compound	space group	functional	remark	elastic Debye temperature [K]
rhombohedral Y4InAl2N7 (yttrium indium aluminum nitride)	R3m, no. 160	PBEsol	-	553.9
tetragonal Ba2HfSe4 (barium hafnium selenide)	I4/mmm, no. 139	PBEsol	-	220.3
tetragonal Al4As2NP	P-42m, no. 111	HSE12s	-	520.4
monoclinic K2CaZrS4 (potassium calcium zirconium sulfide)	P2/m, no. 10	Hartree-Fock	-	361.8
rhombohedral AuCoS2 (gold cobalt sulfide)	R-3m, no. 166	PBEsol+U	-	315.0
CdHgZnS3	P3m1	PBEsol	-	219.7
tetragonal BaCa3O4 (barium calcium oxide)	P4/mmm, no. 123	PBEsol	-	479.9
orthorhombic La3P2Te	Immm, no. 71	PBEsol	-	284.5
trigonal CdZn7Te8 (cadmium zinc telluride)	P3m1, no. 156	PBEsol	-	211.6
tetragonal Rb2NaInF6 (rubidium sodium indium fluoride)	I4/m, no. 87	r²SCAN	doubtful	317.0
orthorhombic Fe3Hf2Pb3Ru3Ti	Imm2, no. 44	PBEsol	-	345.4
cubic intermetallic CaLaAgCu	F-43m, no. 216	PBEsol	-	223.2
trigonal KIrS2 (potassium iridium sulfide)	P-3m1, no. 164	optB88-vdW	-	319.5
tetragonal intermetallic WMnAl	I4mm, no. 107	HSE06	-	474.6
monoclinic AsCo2SbTe2	P21, no. 4	PBEsol	-	384.8
orthorhombic AsGa5PSb3	Imm2, no. 44	PET-OMAD-S (machine-learned potential)	-	269.7
monoclinic NbO6SbSr	Cm, no. 8	PBEsol	-	398.7
monoclinic TaTi3Si4 (tantalum titanium silicide)	Pm, no. 6	PBEsol	-	560.1
rhombohedral SrSnSe2 (strontium tin selenide)	R-3m, no. 166	r²SCAN	-	249.8
tetragonal intermetallic Ba4Mg4CuAg3	I4mm, no. 107	PET-MAD-S 1.6 (machine-learned potential)	-	158.5
monoclinic InAlSe2 (indium aluminum selenide)	C2/c, no. 15	PBEsol	-	183.7
SrB2O4	Cccm	B3LYP	-	573.4
orthorhombic Au3Sb	Pmmn, no. 59	PBEsol	-	111.7
RbK2TeF	P4/mmm	PBEsol	-	214.6
tetragonal intermetallic Zr2MoAg	P4/mmm, no. 123	PBEsol	-	254.7
In4Al2N3P3	C222	MACE-MPA-0 (machine-learned potential)	-	330.8
monoclinic HfWTi2Si4 (hafnium tungsten titanium silicide)	Pm, no. 6	PBEsol	-	476.0
trigonal RbAu3Te2 (rubidium gold telluride)	P-3m1, no. 164	PBEsol	-	93.96
tetragonal intermetallic TaRhCoZn	I-4m2, no. 119	HSE06	-	398.9
rhombohedral V2CuC (vanadium copper carbide)	R3m, no. 160	PBEsol	-	447.8
SrCa2Al	P4/mmm	HSE06	-	254.5
TiSi2C3	P3m1	PBEsol	-	720.2